Simulation summary

formula	case	method	remark	theoretical energy band gap (counting any defect levels) [eV]
zinc blende ZnO with Sn on 2.08% of the cation sites and compensating vacancies on 2.08% of the cation sites	stress-free, one quasi-random Zn46SnO48 cell	HSE06 on r2SCAN+rVV10 geometries	this method missed its lab check	2.12